DFT results

Q: What does DFT-r2SCAN give for Sn7Ge3PbSi [P3m1, #156]?
A: The lattice constant a is 4.451 Å, the lattice constant c is 21.82 Å, the density is 5.697 g/cm³, the mean distance to the nearest neighbour is 2.678 Å, the shortest distance from Sn to its first shell of neighbours is 2.654 Å and the longest distance from Sn to its first shell of neighbours is 2.848 Å.

Task: estimate the DFT-HSE06 result for disodium disulfide (NaS) [P-1, #2].
Answer: calculated smallest direct gap 2.993 eV